DFT results

PBE+D3(BJ) run on hexagonal ordered W0.5Mo0.5S2 (space group P-6m2, hexagonal), +1.5% biaxial strain parallel to (0001) finished: static dielectric constant = 12.5
PBE run on Al4P2AsSb (space group Cm) finished: formation energy = -0.42 eV/atom
PET-OMat-S+D3(BJ) (machine-learned potential) run on trigonal CdHgSe3Zn (space group P3m1, trigonal) finished: shear modulus (Hill average) = 16.59 GPa, Young's modulus (Hill average) = 44.95 GPa, elastic constant C11 = 71.96 GPa, elastic constant C12 = 41.63 GPa, elastic constant C13 = 36.26 GPa, elastic constant C33 = 92.09 GPa
PBE run on monoclinic Al4W (space group Cm, monoclinic), +1% biaxial strain parallel to (010) finished: longest distance from W to its first shell of neighbours = 2.865 Å, strain normal to the (010) plane = -0.527 %